Crystal & Case & Method & Remark & Result \\
\hline
α-cristobalite SiO2(101) surface with 4.9 single silanol groups per nm² & band of the antisymmetric C-H stretch of CH3 bonded to Hf (2 modes per cell) at the reacting site after the step O-H* + Hf(MeCp)2Me(OMe) → O-Hf(MeCp)Me(OMe)* + MeCpH, 1.6 nm² supercell & DFT (PBEsol) & not checked against measurements; the product may have lower forms & per-cell infrared absorption intensity for light polarized normal to the surface 14 km/mol \\
C2H6 adsorbed on bare monoclinic HfO2(001) & coverage 0.95 per nm², intact & r2SCAN+rVV10 & the surface is metastable, as it has a lower form & adsorption energy E_ads (negative = exothermic) -0.41 eV \\